r2SCAN+rVV10 predicts that the etch step (*O)3Si(OH) + HF(g) + H2O(g) → (*O)2SiF(OH) + *OH + H2O(g) (HF breaking the Si-O back bond, with H2O as the proton's relay) on amorphous SiO2 with a surface OH concentration of 4.1 × 10¹⁴ cm⁻² (initial d(Si–O) = 1.60, 1.63, 1.64, 1.64 Å at one Si site, 1.45 nm² supercell) (remark: one patch of a glass that a learned potential made; one site of one small amorphous model; the surface is metastable, as it has a lower form) has a zero-point correction to the activation barrier (from the adsorbed state) of -0.02 eV, a zero-point correction to the transition-state energy (relative to the separated reactants) of 0.19 eV, a zero-point correction to the co-adsorption energy of both molecules before reaction of 0.21 eV and a zero-point correction to the reaction energy (from the separated reactants to the separated products) of 0.09 eV.